Formula  Symmetry  Functional  Transverse sound velocity vt of the polycrystalline aggregate [km s⁻¹]  θD from elastic constants [K]
magnesium chromium oxide (MgCr2O4)  I41/amd  PBEsol  3.664  566.1
Cd3SnTe4  Imma  PET-OMAD-S (machine-learned potential)  1.770  194.3